Crystal, Symmetry, Case, Theory, Remark, Result
YSc2O4, Cmcm, -, r²SCAN, -, coherence length without defects in r2SCAN 2474 nm; London penetration depth without defects in r2SCAN 81 nm; product of λ and the phonons' mean square energy in r2SCAN 568 meV²; logarithmic mean energy of the phonons that couple in r2SCAN 31.8 meV
BaIn4Te7, Pc, "start: r²SCAN, carriers: electrons", G0W0 from r2SCAN, -, "electron mass by G0W0, in the lightest direction 0.21 mₑ; electron mass by G0W0, in the heaviest direction 0.95 mₑ; assured density-of-states mass of the electrons by G0W0 0.42 mₑ; complexity factor of the electrons by G0W0 1.4; assured complexity factor of the electrons by G0W0 1.4"
Li6MgAl2, R-3m, -, r²SCAN, -, root-mean-square Fermi velocity 7.02 10⁵ m/s; plasma frequency along a 4.29 eV; plasma frequency along b 4.29 eV; plasma frequency along c 5.35 eV
Li2SnSiS4, I-42m, -, r²SCAN, -, volume 19.9 Å³ per atom
Cd2SbAs2I, C2/c, (110) facet, r2SCAN+rVV10, -, ionization potential 5.13 eV
chalcopyrite ZnGeP2, I-42d, gap: HSE06, "Meep, on r2SCAN+rVV10 with the gap of HSE06", -, mask's difference in best focus between two pitches 7.1 nm; contrast of the mask's dense lines 92.6 %
orthorhombic ZnSnN2, Pna21, -, "strained cells' levels (r2SCAN, without spin-orbit coupling)", -, holes' deformation potential 1.6 eV
AlTa2O6, P21/c, -, "HSE06, on the structure from r2SCANh", -, electronic permittivity in HSE06 4.98
DyMg2Cr3S8, R-3m, -, r²SCAN, 4f moments left out, net moment 0.00 μB per atom
Sc7Cl12, R3, -, r²SCAN, -, density 2.82 g/cm³; energy above competing phases 22 meV/atom; cohesive energy 4.40 eV/atom
MgCd3Se4, P-43m, -, an optimally tuned hybrid (PBE-based), -, tuned share of exact exchange at short range 35.6 %; spread of the Wannier function that it's tuned on 2.70 Å²
Zr6P2N, C2/m, -, r²SCAN, -, bulk modulus 147 GPa
SrNi2(PO4)2·2H2O, C2/m, -, "r2SCAN, with a whole hole", -, cross-section at the first peak of the O K edge with a whole hole 1.558 Mb; first peak of the O K edge with a whole hole 537.18 eV; first inflection of the O K edge with a whole hole 532.1 eV; tallest peak of the O K edge with a whole hole 537.2 eV
rock salt HfN, Fm-3m, spin-orbit: if heavy, "the bands' velocities (r2SCAN, with PBEsol's spin-orbit correction)", -, "plasma energy in r2SCAN, with any correction for spin-orbit coupling 9.17 eV"
K2CuSb, Cmcm, -, r²SCAN, -, density 3.37 g/cm³; energy above competing phases 15 meV/atom; cohesive energy 2.45 eV/atom
TbNi2Si2, I4/mmm, "(105) facet, spin-restricted", r²SCAN, -, surface energy 1.78 J/m²
PrPt, Cmcm, -, "r2SCAN, with independent particles", -, film's extinction coefficient k at 193 nm 1.92; film's refractive index n at 193 nm 1.43; thickness for an optical density of 3 at 193 nm 57 nm
Mg3ZnSe4, Pmn21, -, r²SCAN, -, shear modulus 19 GPa; Young's modulus 52 GPa
TlCaZrF7, Cmcm, -, an optimally tuned hybrid with spin-orbit coupling, -, calculated band gap 8.97 eV
antiperovskite Ce3AlN, Pm-3m, (100) facet, r²SCAN, -, surface energy 0.96 J/m²
MgZn3Se4, I-42m, -, HSE06, -, calculated least direct gap 2.74 eV
Nd2O2(CO3), Cmcm, (110) surface, r²SCAN, 4f levels left out, ionization potential 6.35 eV
Sr2Zn6Si3, P-62m, -, "r2SCAN, for the best-conducting or the mean polarisation", -, photon energy at which transitions between bands give an ε2 of 1 for the best-conducting or the mean polarisation 0.40 eV
AgCd2AlSe4, Pmn21, -, r²SCAN, -, bulk modulus 54 GPa
Sc2WO6, P42/mnm, (201) facet, r²SCAN, -, surface energy 1.21 J/m²
Sc2BiSe, P63/mmc, -, r2SCAN+rVV10, -, energy of formation -1.34 eV per atom
HfFeAl, Cmcm, (111) facet, r²SCAN, -, surface energy 2.29 J/m²
Ni3Al7, Im-3m, -, r²SCAN, -, volume 14.3 Å³ per atom
Na3MoN3, Cc, -, "HSE06, on the structure from r2SCAN, of the electrons alone, at long wavelengths", -, refractive index in HSE06 2.092; birefringence in HSE06 0.268
Sc2TaCo3, Cmmm, -, r²SCAN, -, volume 15.1 Å³ per atom
CuGa2AsSe2, I-4m2, -, r²SCAN, -, lattice thermal conductivity along a at 300 K by the Boltzmann equation in r2SCAN 10.72 W/(m K); lattice thermal conductivity along b at 300 K by the Boltzmann equation in r2SCAN 10.72 W/(m K); lattice thermal conductivity along c at 300 K by the Boltzmann equation in r2SCAN 7.19 W/(m K); free path beyond which half of the heat is carried at 300 K by the Boltzmann equation in r2SCAN 123.4 nm; mean lattice thermal conductivity with one isotope of each element at 300 K by the Boltzmann equation in r2SCAN 9.67 W/(m K); share of the heat-carrying phonons' scattering that is by four-phonon collisions at 300 K by the Boltzmann equation in r2SCAN 13.3 %
Ta2V3Si, P63/mmc, (10-13) surface, r²SCAN, -, surface energy 2.87 J/m²